DFT results

Within vdW-DF3-opt2, sodium gold zirconium telluride (NaAu3ZrTe4) (space group Imm2, No. 44) (remark: doubtful: the gap is so narrow that the bands may be inverted) is found to have a CBM effective mass of 0.09 m_0.
Within r2SCAN+rVV10, indium gallium sulfide (InGaS3) (space group Cmc2_1, No. 36) (under biaxial strain of +2.4% in the (010) plane) is found to have a CBM effective mass of 0.21 m_0.